DFT results

| Crystal | Method | Longitudinal wave velocity of the polycrystalline aggregate [km/s] | vt (polycrystal) [km/s] | ΘD (elastic) [K] | observed |
|---|---|---|---|---|---|
| GaP | PBE | 5.954 | 3.530 | 421.9 | longitudinal speed of sound 6.33 km/s, transverse speed of sound 3.75 km/s, Debye temperature 446 K (300 K) |